At the rev-vdW-DF2 level, Ru(PF$_{3}$)$_{5}$* → Ru(PF$_{3}$)$_{4}$* + PF$_{3}$* on Ru(0001) precovered with 7.5 O atoms/nm² (in-plane cell area 1.59 nm²) (remark: this method missed its lab check on clean surfaces' barriers) shows a transition-state energy relative to the adsorbed reactant of 0.98 eV and a transition-state energy relative to the gas-phase reactant of 0.30 eV.